Computed values

Within r²SCAN+D3(BJ), Pt2SeS3 in P-3m1 is found to have a crystal density of 8.128 g/cm3, a mean nearest-neighbour distance of 2.406 angstrom, a unit cell dimension a of 7.178 angstrom, a c of 5.176 angstrom, an average nearest-neighbor distance around S (CN = 3) of 2.389 angstrom and an average nearest-neighbor distance around Se (CN = 3) of 2.507 angstrom. The (110) surface plane of Ge4IrPt in No. 141 (6.3 Å thick) was studied in r²SCAN+rVV10+SOC, where its work function φ equals 4.80 eV. Within r²SCAN, CsGdSe2 in No. 166 is found to have a net magnetization of 1.75 Bohr magnetons per atom. Within LDA (VWN), Ti2NbWCu2 in P4mm is found to have an average DOS within approximately ±0.4 eV of the Fermi level of 0.768 states/eV per atom.